First-principles data

corundum (alumina), carbon dopant on an aluminum site (C(Al)) / DFT (r2SCAN) (remark: this charge state isn't settled) / Q_Bader(C), q = -1: 0.77 e
rutile magnesium fluoride, carbon dopant on a magnesium site (C(Mg)) / DFT (r2SCAN) / Q_Bader(C), q = +2: 2.63 e / Q_Bader(C), q = +1: 1.98 e / Q_Bader(C), q = 0: 1.09 e / Q_Bader(C), q = -1: 0.61 e / Q_Bader(C), q = -2: -0.14 e